Computed values

When the hcp Hf(11-23) surface [P6_3/mmc, #194] is calculated with r²SCAN+rVV10, the vacuum work function is 3.45 eV. When Hf (P63/mmc) is measured, the work function is 3.65 eV (polycrystal, preferred literature value).
When the hexagonal Ta4GaC3(10-10) surface [P6_3/mmc, #194] is calculated with r²SCAN, the vacuum work function is 3.74 eV.